Computed values

According to optB88-vdW//r2SCAN+rVV10, (diisopropylamino)silane adsorbed on a full inhibitor layer of aniline (bound by aniline → C6H6N* + ½ H2; 2.6 per nm²), less one molecule per cell, on clean molybdenum (110) surface (1.54 nm² supercell) (remark: not checked against measurements) has an E_ads of the molecule (negative = bound) of -3.08 eV.
At the optB88-vdW//r2SCAN+rVV10 level, bis(ethylcyclopentadienyl)ruthenium adsorbed on a full inhibitor layer of aniline (bound by aniline + OH* → C6H6N* + H2O; 4.5 per nm²), less one molecule per cell, on a-Al2O3 slab with 7.2 surface OH per nm² (1.11 nm² supercell) (remark: not checked against measurements; crowded by its periodic images; one patch of a glass that a learned potential made; the slab has a lower form) shows an E_ads of the molecule (negative = bound) of -0.96 eV.
At the rev-vdW-DF2//r2SCAN+rVV10 level, Mo(CO)6 adsorbed on a full inhibitor layer of methanethiol (bound by MeSH → CH3S* + ½ H2; 8.1 per nm²) on clean tungsten (110) surface (1.48 nm² supercell) (remark: not checked against measurements) shows an E_ads of the molecule (negative = bound) of -0.34 eV.
According to HSE06-D3(BJ)//r2SCAN+rVV10, tris(dimethylamino)silane adsorbed on a full inhibitor layer of (dimethylamino)trimethylsilane (bound by SiMe3(NMe2) + H* → SiC3H9* + C2H7N; 2.8 per nm²), less one molecule per cell, on a-SiO2 slab with 4.1 surface OH per nm² (1.45 nm² supercell) (remark: not checked against measurements; one patch of a glass that a learned potential made; the slab has a lower form) has an E_ads of the molecule (negative = bound) of -0.76 eV.
At the optB88-vdW//r2SCAN+rVV10 level, diethyl sulfide adsorbed on clean ruthenium (0001) surface (1.01 nm² supercell) (remark: not checked against measurements) shows an E_ads of the molecule (negative = bound) of -2.05 eV.
At the rev-vdW-DF2//r2SCAN+rVV10 level, methoxo(methyl)bis(methylcyclopentadienyl)hafnium adsorbed on a full inhibitor layer of aniline (bound by aniline + OH* → C6H6N* + H2O; 4.2 per nm²), less one molecule per cell, on a-HfO2 slab with 6.7 surface OH per nm² (1.19 nm² supercell) (remark: not checked against measurements; one patch of a glass that a learned potential made) shows an E_ads of the molecule (negative = bound) of -0.73 eV.
According to r2SCAN+rVV10, B2H6 adsorbed on a-Si3N4 slab terminated by NH2 (4.3 nm⁻²) and NH (4.3 nm⁻²) (1.16 nm² supercell) (remark: not checked against measurements; one patch of a glass that a learned potential made; the slab has a lower form) has an E_ads of the molecule (negative = bound) of -0.39 eV.
According to HSE06-D3(BJ)//r2SCAN+rVV10, TiCl4 adsorbed on a full inhibitor layer of acetic acid (bound by AcOH + OH* → C2H3O2* + H2O; 4.1 per nm²), less one molecule per cell, on a-TiO2 slab with 4.1 surface OH per nm² (1.46 nm² supercell) (remark: not checked against measurements; one patch of a glass that a learned potential made) has an E_ads of the molecule (negative = bound) of -0.97 eV.
At the r2SCAN+rVV10 level, MoF6 adsorbed on a full inhibitor layer of aniline (bound by aniline → C6H6N* + ½ H2; 4.5 per nm²) on clean TiN(100) (1.78 nm² supercell) (remark: not checked against measurements; it binds more strongly between the inhibitors; the adsorbed precursor is ionized, so this holds only at about one per cell) shows an E_ads of the molecule (negative = bound) of -1.12 eV.
According to rev-vdW-DF2//r2SCAN+rVV10, RuO4 adsorbed on a full inhibitor layer of 1,2,4-triazole (bound by triazole → C2H2N3* + ½ H2; 5.4 per nm²), less one molecule per cell, on clean copper (111) surface (1.48 nm² supercell) (remark: not checked against measurements; the inhibitors move aside, over an unknown barrier) has an E_ads of the molecule (negative = bound) of -2.28 eV.